DFT results

Within rev-vdW-DF2//r2SCAN+rVV10, SiH2(NEt2)2 adsorbed on Si(100)-(2×1), with one NH2 and one H on each dimer, and every NH2 on the same side of the row (coverage 0.42 per nm², intact) (remark: not checked against measurements) is found to have an adsorbate binding energy Eb (more negative = stronger binding) of -0.62 eV.
The ligand transfer O* + POCl3 → O-POCl2* + Cl*, which hands Cl to a top Si atom (originally bonded to 4 O) on amorphous SiO2 with 1.4 free OH per nm² (1.45 nm² cell) was studied in r2SCAN+rVV10 (remark: not checked against measurements; one patch of a glass that a learned potential made; the site is in a strained three-membered ring; the surface is metastable, as it has a lower form), where its adsorption energy of the unreacted molecule (negative = exothermic) equals -0.83 eV and its ΔE from the separated reactants to the product equals -2.06 eV.
Within optB88-vdW//rev-vdW-DF2, the elementary step Ta(NH2)I3* → Ta(NH)I3* + H* on the N-terminated (10-11) surface of ε-phase TaN (remark: this method puts whole depositions too far uphill; a pose with a barely broken bond is lower) is found to have a ΔE_rxn (species adsorbed separately) of -0.10 eV.
Within DFT (r2SCAN), an O atom (bonded to 3 Ga and 1 Zn; 3.47 Å from the defect) at an O vacancy holding two H (charge +2; as one H on metal and a hydroxyl; the missing O was bonded to 3 Ga; nearest metals Ga at 1.8 Å, Ga at 1.8 Å, Ga at 2.5 Å, Ga at 3.3 Å and Ga at 3.4 Å) in amorphous GaZnO_x (Ga/Zn = 5/1) (remark: not checked against measurements; a learned potential made the glass; without the cell's charged background, about 0.2 eV higher per unit of positive charge; with the core hole its sign may differ) is found to have an initial-state oxygen 1s core-electron binding energy minus its mean value in the film without defects of 0.03 eV and a defect-induced initial-state shift in the O 1s binding energy of the same atom of 0.05 eV.
Within hybrid DFT (HSE06), the H–H complex (H_{i}–H_{i}) in cubic yttrium oxide (Ia-3) (charge +1, spin 1/2, about C1 symmetry, nucleus: H with 6 O at 2.33 to 2.59 Å and 4 Y at 2.40 to 2.46 Å, part of the defect and with the most spin) (remark: this charge is never the stable one) is found to have a ¹H HFC Axx (principal value of smallest magnitude) of 1096 MHz, a middle principal ¹H HFC value by magnitude of 1097 MHz and a largest-magnitude principal value of the ¹H hyperfine tensor of 1099 MHz.
AlH2(CH3) adsorbed on Al-terminated D023-ZrAl3(110) was studied in rev-vdW-DF2 (remark: this method missed its lab check on binding energies), where its Gibbs free energy change on adsorption (harmonic) at 200 °C and 10 Pa equals -0.87 eV, its Gibbs free energy change on adsorption (harmonic) at 300 °C and 10 Pa equals -0.60 eV and its Gibbs free energy change on adsorption (harmonic) at 400 °C and 10 Pa equals -0.33 eV.
Within RPBE, an O vacancy near the interface of HfO2/SiO2 on Si(001) (model 2) (0.5 Å into the amorphous SiO2 from interface 1, the upper (001) face of Si against SiO2, total charge 0, reaction: Si-Si + H2O → Si-OH + H-Si) (remark: one path at one site in one model; the bonds that change differ from those named; not checked against measurements) is found to have an energy of the initial state with respect to the neutral site plus free H2O of 0.02 eV, a ΔETS vs. neutral site + H2O(g) of 2.55 eV and a relative energy of the final state (zero: separated neutral site and H2O gas molecule) of 0.56 eV.
As on Ga's site in ZnInGaO4 (R3m) (ordered model, charge +2, no free-carrier scattering, 1e20 defects/cm³, 300 K, relaxation-time approximation) was studied in r2SCAN + T-matrix and Boltzmann transport (remark: this method missed its lab check on dopants that give free carriers; the defect's scattering is probably a little low; the real, disordered material conducts heat much less well), where its cutoff phonon mean free path for 50% accumulation of κ_lat equals 190 nm.
S substituting for C at the Si core of a 30° Shockley partial in silicon carbide (SiC) (F-43m) (Burgers vector 1/6⟨112⟩, line along ⟨110⟩, glide plane (111), core structure: glide set, with its core atoms paired along the line, one defect per 12.3 Å of line) was studied in HSE06 on r2SCAN geometries (remark: the same calculation in r2SCAN missed its lab check in Si), where its defect–dislocation binding energy for q = +2, positive for attraction equals 0.79 eV.
Within one-shot HSE06 on r2SCAN+rVV10 orbitals and geometries, a free-standing (001) film of 6 cation layers cut from polar orthorhombic (Pca21) ZrO2 (polar axis c, 1×2 cell, with 2 × (OH⁻ added on the positive face and H⁺ added on the negative face), doped with 1 Ba for Zr and 1 O vacancy per 53 Å² cell, dopants in the outermost cation layer at the polarization's positive face) (remark: not checked against measurements; includes a lasting rearrangement of the host) is found to have a solution energy per Ba from rock-salt (B1) BaO, precipitating monoclinic ZrO2 of -1.832 eV per Ba.
Within HSE06 ΔSCF on r2SCAN+rVV10 geometries, a Cl atom (bonded to 2 La of the surface) of reacted Si2Cl6 (split into Cl4Si2 (on La and O) and 2 × Cl (on La)) on hexagonal La2O3 with a bare (0001) surface (coverage 0.83 per nm²) (remark: not checked against measurements; other products may be lower; a little less sure, as it converged slowly) is found to have a chemical shift ΔEb of the chlorine 2p3/2 binding energy relative to chlorine bonded to silicon in Si2Cl6 vapour of -4.28 eV.
Within r2SCAN+rVV10, a 2-atom W cluster on bare rutile TiO2(110) (lowest form found, unreacted with the surface) (remark: this method missed its lab check; rests on an intact structure that is metastable against reacting with the surface; depends on the slab's thickness) is found to have a −E_form per atom of the adsorbed cluster, relative to isolated adatoms (positive = stable) of 0.84 eV, an adatom detachment energy (one atom, final state an isolated adatom) of 1.68 eV, an E_form per atom (vs. bulk metal) of 3.59 eV and an average binding energy per atom of the supported cluster, free-atom reference (positive = bound) of 4.76 eV.
Within DD-PBE0 on HSE06 geometries, Zn in an interstitial position (Zn_{i}) in germanium (Ge) (at the measured lattice, charge +1, spin 1/2, about Td symmetry, nucleus: Ge with 4 Ge at 2.45 to 2.51 Å and 1 Zn at 2.87 Å, 2.87 Å from the atom with the most spin, mean of 6 alike) (remark: probably depends on the cell's size) is found to have a Voronoi atomic spin population ρ of 0.011 electrons.
An ordered monolayer of the sulfonic acid C18H38O3S (R-SO3H → RSO3* + H*, R = octadecyl, H* on a surface anion) on clean (100) facet of MgO (3.25 molecules per nm², 2 per cell) was studied in rev-vdW-DF2 (remark: this kind of calculation missed its lab check), where its z_max(molecules) − z_max(uncoated surface), excluding H atoms equals 16.4 Å.
Within hybrid DFT (HSE06), the Ga–Nb complex (Ga_{Zr}–Nb_{Zr}) in m-zirconia (in its lowest form at each charge) (remark: not checked against measurements) is found to have a charge-state -1 relaxation volume, Fermi level pinned to the valence band edge of -4.4 Å3 and a relaxation volume ΔV_rel of the -1 charge state, Fermi energy at the conduction band edge of -3.8 Å3.
The In–Mn complex (In_{Ga}–Mn_{Ga}) in gallium nitride (GaN) (charge 0, spin 2, about Cs symmetry, nucleus: In with 4 N at 2.10 to 2.14 Å, part of the defect, 3.18 Å from the atom with the most spin) was studied in DD-PBE0 on HSE06 geometries (remark: the isotropic part lacks core polarization), where its ¹¹⁵In isotropic hyperfine constant equals 19.5 MHz and its axial hyperfine parameter b for indium-115 (with A∥ = a + 2b) equals 0.65 MHz.
A Ga atom (bonded to 4 O; 2.45 Å from the defect) at interstitial H (charge +1; as a hydroxyl; nearest metals Ga at 2.2 Å, Ga at 2.4 Å, Zn at 2.5 Å, Zn at 2.7 Å and Zn at 2.9 Å) in amorphous GaZnO_x (Ga/Zn = 1/2) was studied in DFT (r2SCAN) (remark: not checked against measurements; a learned potential made the glass; without the cell's charged background, about 0.2 eV higher per unit of positive charge; with the core hole its sign may differ), where its initial-state gallium 1s core-electron binding energy minus its mean value in the film without defects equals 0.12 eV and its defect-induced initial-state shift in the Ga 1s binding energy of the same atom equals 0.21 eV.
The Ti–Zr complex (Ti_{Al}–Zr_{Al}) in aluminum nitride (AlN) (charge 0, spin 1, about Cs symmetry, nucleus: Al with 4 N at 1.83 to 1.90 Å, 3.23 Å from the atom with the most spin, mean of 2 alike) was studied in PBEsol on HSE06 geometries (remark: the ground state is unsure; the isotropic part lacks core polarization), where its isotropic ²⁷Al HFCC equals 14.9 MHz and its axial part b of the aluminum-27 hyperfine interaction (A∥ = A_iso + 2b) equals 1.12 MHz.
A Zn atom (bonded to 4 O at 1.94 to 2.21 Å) in amorphous oxide with a metal composition of In:Ga:Zn = 5:1:3 (defect-free, quenched sample 6) was studied in LAK on r2SCAN geometries (remark: such values missed their lab check; a learned potential made the glass; the sign means little, as η is near 1), where its ⁶⁷Zn quadrupole coupling constant (C_Q) equals 26.9 MHz.
Within r2SCAN + one-dimensional multiphonon theory with HSE06 coupling, the W–H complex (W_{Hf}–H_{i}) in HZO (HfZrO4) (Pc) (net spin 1 μB at charge +2 and 2 μB at charge +1, in a metastable form at charge +1) (remark: the pair isn't bound at some charges; from an extrapolated curve; other routes probably dominate; such values missed their lab check badly, and real capture can be far faster) is found to have an electron capture cross section by direct multiphonon emission at 300 K for the defect in charge state +2 of 2.9e-17 cm².
the reactant complex (RC) for the ligand-exchange reaction NbH2F3 + AlH3 → NbH3F2 + AlH2F in the gas phase (singlet) was studied in PBE0-D3(BJ)//ωB97X-D3(BJ) (remark: not checked against measurements), where its relative enthalpy at 298 K (vs. separated reactants) equals -138.1 kJ/mol.
Within ωB97M-V/SMD//B3LYP-D4, the aqueous cleavage of the Si-O bond of Si(OH)2-O in the ring Si(OH)2O(SiH2O) (a cluster model of strained SiO2) by F⁻ with NH4⁺ (3 further explicit waters, etchant at 1 mol/L, its parts already together, associative path) (remark: this method missed its lab check) is found to have a Gibbs energy change ΔG for forming the prereaction complex from the separated reactants at 25 °C of 9.6 kJ/mol, a Gibbs free energy of the first transition state (Si-F bond formation) relative to the separated reactants at 25 °C of 19.1 kJ/mol, a ΔGIM relative to the sum of the isolated reactants (adduct intermediate, T = 25 °C) of -33.2 kJ/mol, a Gibbs energy of the Si–O cleavage transition state (TS2) at 25 °C measured from the reactants at infinite separation of -28.1 kJ/mol and a ΔG(separated reactants → product complex) at 25 °C of -78.4 kJ/mol.
near-interfacial H_i defect in an a-Al2O3/a-SiO2 stack (4.7 Å into the amorphous SiO2 from interface 1, bonded to 1 O at charge +1, bonded to 1 Si at charge -1, Fermi level at the VBM of amorphous Al2O3, against H2 molecules) was studied in HISS (remark: one site in one model; not converged with the cell's size; not checked against measurements), where its defect formation energy in charge state -1 equals 5.93 eV.
V_Al + H near the interface of a-Al2O3 on a-InGaZnO4 (1.8 Å into the amorphous Al2O3 from interface 1) was studied in hybrid DFT (HSE06) (remark: one site in one model; the passivant doesn't stay bonded at the defect; its depth differs with its charge; not checked against measurements), where its Eb(H) referenced to H interstitial 5.2 Å inside a-Al2O3, bound > 0, EF = EV of a-InGaZnO4 equals 0.55 eV.
Within PBEsol + non-self-consistent spin-orbit coupling on rescaled r2SCAN geometries, a free-standing (111) nanofilm (thickness 0.71 nm) of gold (Au) (Fm-3m) (3 atomic layers, with 6.8 Cl atoms/nm² adsorbed in an ordered layer on the top face, 300 K, current along [1-21]) (remark: not checked against measurements; the adsorbed atoms are so close that they probably repel and overlap) is found to have a width-normalised Sharvin conductance GSh/W of 7.24 G₀/nm, an area-normalized ballistic conductance of 0.794 ×10¹⁵ S/m², a (G_bal/A)/(G_bal/A)_bulk of 0.898, a (σ/τ)/(σ/τ)_bulk at equal constant τ of 0.656 and a ballistic conductance ratio G/G_clean (same crystallographic direction) of 0.863.
Within hybrid DFT (HSE06), La at the Hf position (La_{Hf}) in zircon-type hafnium silicate (net spin 2 μB at charge +1 and 1 μB at charge 0) (remark: the carrier changes its orbital on the way; from an extrapolated curve; such barriers missed their lab check, and real ones can be far lower) is found to have a classical hole trapping barrier from configuration-coordinate potential energy curves, defect charge 0 before capture of 0.17 eV.
Within ωB97X-D3(BJ), the reactant complex of the gas-phase abstraction Pt(CH3)2(CO)2 + O → Pt(CH2)(CH3)(CO)2 + OH (triplet) is found to have a C–H separation for the bond that undergoes scission in the reaction of 1.10 Å, a carbon-hydrogen bond order from Mayer analysis for the bond that the reaction breaks of 0.95, a r_O–H (bond formed during the reaction) of 2.75 Å and a Mayer bond order (MBO) of the O–H bond created during the reaction of 0.00.
Within DFT (r2SCAN), Sr at the Ga position (Sr_{Ga}) in monoclinic gallium oxide (on the Ga site with 6 O neighbours at a mean 2.00 Å, net spin 1 μB at charge 0 and 0 μB at charge -1) (remark: the same atoms are lower as another defect; such barriers missed their lab check, and real ones can be far lower) is found to have a classical electron trapping barrier from configuration-coordinate potential energy curves, defect charge 0 before capture of 0.40 eV.
An O atom (bonded to 2 In and 2 Zn; 2.72 Å from the defect) at an O vacancy holding two H (charge +2; as one H on metal and a hydroxyl; the missing O was bonded to 4 In; nearest metals In at 1.9 Å, In at 2.4 Å, In at 2.5 Å, In at 2.9 Å and Zn at 3.5 Å) in amorphous InZnO_x (In/Zn = 2/1) was studied in DFT (r2SCAN) (remark: not checked against measurements; a learned potential made the glass; without the cell's charged background, about 0.2 eV higher per unit of positive charge; with the core hole its sign may differ), where its initial-state oxygen 1s core-electron binding energy minus its mean value in the film without defects equals 0.25 eV and its defect-induced initial-state shift in the O 1s binding energy of the same atom equals 0.13 eV.
polar orthorhombic HfO2 (space group 29) with cation-site Y at 6.25% and compensating O vacancies on 1.56% of the O sublattice (clamped to the polar phase's (111) plane at -1% biaxial strain, in its own lowest orientation, one quasi-random Hf30Y2O63 cell) was studied in r2SCAN+rVV10 (remark: not checked against measurements), where its shortest edge length of the pseudo-cubic unit cell equals 5.028 Å, its second-longest pseudocubic lattice parameter equals 5.055 Å and its largest of the three pseudocubic cell lengths equals 5.218 Å.
Within ωB97M-V/C-PCM//B3LYP-D4, the aqueous oxidation of the Si-Si bond of SiF3-SiH3 (a cluster model of silicon) by H2O2 with HCl (3 further explicit waters, etchant at 1 mol/L, its parts already together, multistep oxidation) (remark: this method missed its lab check; the change with temperature is unreliable) is found to have a log10 of the pseudo-first-order Eyring rate constant per bond in s⁻¹ at 80 °C and 1 mol/L preassociated etchant of 0.6.
Within DFT-PBEsol, substitutional Zn (Ta site) at the 1/2⟨111⟩ dislocation of edge character in tantalum (Ta) (Im-3m) (Burgers vector 1/2⟨111⟩, line along ⟨112⟩, glide plane (110), one defect per 8.0 Å of line) (remark: the same calculation in r2SCAN missed its lab check) is found to have an Eb to the dislocation, positive if attractive of 0.61 eV.